DFT results

Within r2SCAN meta-GGA, strontium copper antimonide (Sr$_3$Cu$_4$Sb$_4$) in #71 is found to have a ħω_p (intraband, unscreened) of 2.30 eV, an unscreened plasma energy (minimum over polarisation directions) of 0.70 eV, a lowest plasmon energy of 13.00 eV, a solar absorptance of an opaque sample of 57 %, a visible light transmittance of a 10 nm film of 23 % and a width of the hyperbolic region of 0.33 eV. Within r2SCAN meta-GGA, lanthanum silver fluoride (LaAg$_5$F$_8$) in #119 is found to have a band-gap shift per unit pressure of -64.1 meV/GPa, a calculated dE_g/d ln V of 4.71 eV, a calculated rate of change of the minimum vertical gap with the natural logarithm of volume of 4.36 eV and a bulk modulus under hydrostatic loading of 73.4 GPa.